Calculated properties

Compound, Space group, Functional, Result
BaCrSe3, P21, r²SCAN+rVV10, density 5.14 g/cm³; energy above competing phases 26 meV/atom; cohesive energy 4.19 eV/atom
Cl8O7, P1, r²SCAN+D4, density 2.17 g/cm³; energy above competing phases 211 meV/atom
K2NiF4-type Rb2MgF4, I4/mmm, hybrid DFT (HSE06), calculated band gap 8.74 eV
TlFe3TiO7, P312, r²SCAN+U, net magnetic moment 0.00 μB/atom
CsKCd2Cl6, Fm-3m, hybrid DFT (HSE06), calculated band gap 3.22 eV
Mn2Ni2Al, I4/mmm, r²SCAN+rVV10, formation energy -0.39 eV/atom
BaMnO2, Pna21, r²SCAN+U, calculated least direct gap 2.22 eV
KZnSb, P63/mmc, HSEsol, net magnetic moment 0.00 μB/atom